compound & space group & method & lowest plasmon excitation energy (polarization-averaged or polarized along the best-conducting direction) [eV] \\
\hline
HgB4N4 & P-6m2 & r2SCAN, for the best-conducting or the mean polarisation & 2.81 \\